Compound; Symmetry; Theory; Result; experiment
CsCa4As3; P4/mmm, #123; DFT-r2SCAN; "theoretical density 2.953 g/cm^3; avg. NN distance rNN 3.084 Å; lattice constant a 5.075 Å; c lattice constant 11.31 Å; average distance from the Ca site to its 9 nearest neighbors 3.325 Å"; -
KCoSe2; R3m, #160; DFT-r2SCAN; "theoretical density 4.999 g/cm^3; avg. NN distance rNN 2.631 Å; lattice constant a 3.669 Å; c lattice constant 21.88 Å; average distance from the Co site to its 6 nearest neighbors 2.436 Å"; -
antifluorite Rb2S; Fm-3m; DFT-r2SCAN; "theoretical density 2.870 g/cm^3; avg. NN distance rNN 3.366 Å; lattice constant a 7.774 Å; average distance from the Rb site to its 4 nearest neighbors 3.366 Å"; density 2.9 g/cm³, a = 7.65 Å (antifluorite)
ZrVW; P4/nmm, #129; DFT-PBEsol; "theoretical density 10.82 g/cm^3; avg. NN distance rNN 2.695 Å; lattice constant a 3.142 Å; c lattice constant 10.14 Å; average distance from the Zr site to its 14 nearest neighbors 3.131 Å"; -